WC predicts that hexagonal TaP in No. 187 (under 2.5 GPa) has a density of electronic states g(E) within roughly 0.2 eV on either side of the Fermi level of 0.144 states/eV per atom.
DFT-PBE gives B2 TiRu (under 1.5 GPa) a density of electronic states g(E) within roughly 0.2 eV on either side of the Fermi level of 0.257 states/eV per atom and a Fermi velocity averaged over the Fermi surface of 7.140 10⁵ m/s.